DFT results

formula; symmetry; theory; result
PdAuAg2Bi6; P2; DFT (r2SCAN); atomic volume 26.6 Å^3/atom
hafnium titanium silicide (HfTi2Si3); C2, no. 5; DFT (LDA); density of states within about 0.4 eV of the Fermi energy 0.432 states/eV per atom
Ga2AlAs2Sb; P3m1, no. 156; DFT-PBEsol; formation energy from the elements -0.23 eV/atom
Co2Pt6Ni; Fmmm; PET-OMat-S (machine-learned potential); bulk modulus 203 GPa